Calculations on Li₄BaSrO₄ (#12) with GGA-PBEsol (remark: doubtful: the cell and its end members may not have kept one structure) yield a formation energy referenced to the P3̄m1 phases of Li₂SrO₂ and Li₂BaO₂ of 10.02 meV atom⁻¹.